DFT results

Crystal & Case & Functional & Shortest adsorbate–surface Br–Al distance [angstrom] & Largest change in Br-Br bond length on adsorption [angstrom] \\
\hline
Br2 adsorbed on bare α-Al2O3(0001) & coverage 0.73 per nm², intact & r²SCAN+rVV10 & 2.51 & 0.076 \\